Calculated properties

Crystal & Space group & Case & Functional & Remark & Result & experimental value \\
\hline
tetragonal LaNbO$_4$ & - & +1.5% uniaxial strain along [001] & G0W0+BSE & doubtful & E$_b$ (lowest direct exciton) 0.930 eV; energy of the lowest optically active exciton 5.842 eV; BSE refractive index at 589 nm 2.092 & unstrained LaNbO4 (fergusonite, C2/c): refractive index = 2.187 (single crystal, greatest principal value) \\
LaTaO$_4$ & P2/c, no. 13 & - & HSE06+BSE & doubtful & E$_b$ (lowest direct exciton) 1.090 eV; energy of the lowest optically active exciton 5.167 eV; BSE refractive index at 589 nm 2.107 & - \\
LiAlTe$_2$O$_8$ & C2/m, no. 12 & on the lattice of LiAlSe2O8 & HSE06+BSE & - & E$_b$ (lowest direct exciton) 0.893 eV; energy of the lowest optically active exciton 2.258 eV & - \\
AgCN & R3m, no. 160 & - & G0W0+BSE & - & E$_b$ (lowest direct exciton) 1.162 eV; energy of the lowest optically active exciton 5.134 eV; BSE refractive index at 589 nm 1.814 & refractive index = 1.685 (at 589 nm, least principal value) \\
BeO & P42/mnm & +2% uniaxial strain along [110] & HSE06+BSE & - & E$_b$ (lowest direct exciton) 0.714 eV; energy of the lowest optically active exciton 8.390 eV; BSE refractive index at 589 nm 1.755 & unstrained BeO (hexagonal, P63mc): refractive index = 1.719 (293 K); unstrained BeO (wurtzite, P63mc): exciton binding energy = 175 meV, or 0.175 eV \\
HfSiO4 & I41/amd & +1% biaxial strain in the (110) plane & HSE06+BSE & - & E$_b$ (lowest direct exciton) 1.008 eV; energy of the lowest optically active exciton 6.551 eV; BSE refractive index at 589 nm 2.016 & - \\
RaS2 & C2/c & +1.6% biaxial strain in the (001) plane & HSE06+BSE & - & E$_b$ (lowest direct exciton) 0.837 eV & - \\
Al$_2$SeSBr$_2$ & P$\bar{1}$, no. 2 & on the lattice of Al2SeSCl2 & HSE06+BSE & - & E$_b$ (lowest direct exciton) 0.581 eV; BSE refractive index at 589 nm 2.209 & - \\
Ba$_2$SrSO$_6$ & Fm$\bar{3}$m, no. 225 & - & HSE06+BSE & - & E$_b$ (lowest direct exciton) 0.964 eV; BSE refractive index at 589 nm 1.998 & - \\
rhombohedral SrCaZrPbO6 & R3 & [1-100] axis strained by +1.6%, remaining dimensions unchanged & G0W0+BSE & - & E$_b$ (lowest direct exciton) 0.504 eV; BSE refractive index at 589 nm 2.345 & - \\
orthorhombic tridymite (SiO$_2$) & C222$_1$, no. 20 & +1% biaxial strain in the (001) plane, other dimensions held & HSE06+BSE & - & E$_b$ (lowest direct exciton) 1.377 eV; BSE refractive index at 589 nm 1.533 & unstrained SiO2 (α-quartz, P3121): exciton binding energy = 0.6 eV (single crystal, approximate, absorption edge minus first exciton peak), refractive index = 1.5442 (at 589.2 nm) \\
KGaO$_2$ & I$\bar{4}$2d, no. 122 & - & HSE06+BSE & - & E$_b$ (lowest direct exciton) 0.547 eV; energy of the lowest optically active exciton 4.269 eV; BSE refractive index at 589 nm 1.851 & - \\
K2PtCl6-type Rb$_2$HfCl$_6$ & - & - & HSE06+BSE & - & E$_b$ (lowest direct exciton) 1.964 eV; energy of the lowest optically active exciton 4.051 eV; BSE refractive index at 589 nm 1.848 & - \\
α-V$_2$O$_5$ & Pmmn, no. 59 & -1% biaxial strain in the (001) plane & HSE06+BSE & - & E$_b$ (lowest direct exciton) 1.235 eV; energy of the lowest optically active exciton 2.949 eV & - \\
Na$_2$ZnCl$_4$ & Cmmm, no. 65 & - & G0W0+BSE & - & E$_b$ (lowest direct exciton) 1.583 eV; energy of the lowest optically active exciton 6.379 eV; BSE refractive index at 589 nm 1.664 & - \\
BaZnS2O8 & R-3 & - & HSE06+BSE & - & E$_b$ (lowest direct exciton) 1.101 eV; BSE refractive index at 589 nm 1.757 & - \\